{"compound": "w-AlN", "system": "nearest-neighbor C_N–Ga_Al pair, charge +1, spin 1, about C1 symmetry, nucleus: N with 4 Al at 1.86 to 1.91 Å, 3.07 Å from the atom with the most spin", "method": "PBEsol on HSE06 geometries", "isotropic ¹⁴N hyperfine coupling a [MHz]": 1.74, "axial ¹⁴N hyperfine coupling b (A∥ = a + 2b) [MHz]": 1.92, "quadrupole coupling eQVzz/h of ¹⁴N [MHz]": 0.41, "net spin on the atom (in its Voronoi cell) [electrons]": 0.072}
{"compound": "wurtzite GaN", "space_group": "P63mc", "system": "As on N's site next to Mn on Ga's site, charge +1, spin 3/2, about Cs symmetry, nucleus: N with 1 Mn at 1.90 Å and 3 Ga at 1.98 Å, 1.9 Å from the atom with the most spin", "method": "HSE06 hybrid DFT", "isotropic ¹⁴N hyperfine coupling a [MHz]": -5.01, "axial ¹⁴N hyperfine coupling b (A∥ = a + 2b) [MHz]": -2.81, "quadrupole coupling eQVzz/h of ¹⁴N [MHz]": 1.15, "field-gradient asymmetry η": 0.31, "net spin on the atom (in its Voronoi cell) [electrons]": -0.101, "net s spin on the atom (in its PAW sphere) [electrons]": -0.007}